| Formula | Space group | Case | Functional | γ_surf [J m-2] |
|---|---|---|---|---|
| LaSbO4 | I41/a | (001) surface plane, 5.8 Å thick film | HSE06 | 0.76 |
| In4AlPSb4 | Imm2 | (100) surface plane, 6.7 Å thick film | PBEsol | 0.49 |